| formula | space group | case | method | remark | result |
|---|---|---|---|---|---|
| surface decomposition of CH3N(CH3)CH2CHN(CH2)CH3* to CH3N(CH3)CH2CN(CH2)CH3* + H* on the Si termination of NiSi2(111) | - | - | harmonic transition-state theory on r²SCAN+rVV10//rev-vdW-DF2 | the same calculation in rev-vdW-DF2 missed its lab check on barriers | log10 of the forward rate constant in s⁻¹ (200 °C) 3.5; log10 of the forward rate constant in s⁻¹ (300 °C) 5.0; log10 of the forward rate constant in s⁻¹ (400 °C) 6.1; log10 of the backward rate constant in s⁻¹ (300 °C, per site at unit coverages) 1.6 |
| zinc blende cadmium telluride | #216 | H interstitial defect complexed with As replacing Te, q = 0, C3v | r2SCAN meta-GGA | - | bond length H-As (at the defect, 64-site cell, one k-point) 1.532 Å; net spin moment 0 μB |
| OH-terminated amorphous SiO2 (4.1 OH nm⁻²) | - | reaction O-H* + CCTBA → O-Co2(CO)6(C6H10·H)* (CCTBA = dicobalt hexacarbonyl tert-butylacetylene), lateral cell area: 1.45 nm² | optB88-vdW//r²SCAN+rVV10 | r2SCAN+rVV10 missed its lab check on barriers; one patch of a glass that a learned potential made; the reference surface relaxed to a lower form; the slab has a lower form | transition-state energy (relative to the separated reactants) 0.04 eV |
| tetragonal intermetallic ScCu2 | #139 | (001) single crystal, transport along [100], fully diffuse surface scattering (p = 0) | r²SCAN + a Boltzmann size-effect model | not checked against measurements; its bulk resistivity comes from a calculation that missed its lab check | thin-film resistivity at 295 K (5 nm thick) 20.0 μΩ cm; thin-film resistivity at 295 K (10 nm thick) 16.3 μΩ cm; thin-film resistivity at 295 K (20 nm thick) 14.1 μΩ cm |